Computed values

| compound | case | method | remark | ¹⁷O quadrupole coupling constant (C_Q) [MHz] | η (EFG) |
|---|---|---|---|---|---|
| amorphous InGaZnO4 | O atom (bonded to 2 In, 1 Ga and 1 Zn; 3.99 Å from the defect) at an O vacancy (charge 0; the missing O was bonded to 1 In, 1 Ga and 2 Zn; nearest metals Ga at 1.5 Å, Zn at 1.7 Å, In at 2.3 Å, Zn at 2.6 Å and Zn at 3.3 Å) | r²SCAN | such values missed their lab check; a learned potential made the glass | -2.54 | 0.88 |